Task: estimate the DFT (PBEsol) result for a neutral Si_Ge center (next to 4 Ge) in Ge3Si2 (I41/amd) (30-atom cell, Ge-rich growth conditions).
Answer: E_form 0.00 eV

Q: What does DFT (r2SCAN) give for a neutral Pd-on-Ni antisite in ScPdNi4 (F-43m) (24-atom cell, from the pure elements)?
A: The E_form is 0.05 eV.

Q: What does hybrid DFT (HSE06) give for a neutral V_Mg center (site 2 of 2) in MgZnO2 (P-421m) (32-atom cell, chemical potentials of the pure elements)?
A: The E_form is 8.62 eV.

Task: estimate the SevenNet-l3i5 (machine-learned potential) result for a neutral V_Cd center (site 2 of 3) in CdZnS2 (P3m1) (36-atom cell, chemical potentials of the pure elements).
Answer: E_form 3.20 eV